First-principles data

Si–Si bond cleavage in the silicon cluster model SiH(SiH₃)(OH)-SiH₃ by HF₂⁻ in the presence of NH₄⁺ in aqueous solution (3 more waters included explicitly, 1 mol dm⁻³ etchant with its components already associated, proceeds associatively, not by the lowest path found) was studied in PBE0-D3(BJ)/SMD//B3LYP-D4 (remark: this method missed its lab check), where its overall free-energy barrier ΔG‡ (25 °C, largest climb from the reactants or any earlier minimum) equals 82.8 kJ/mol.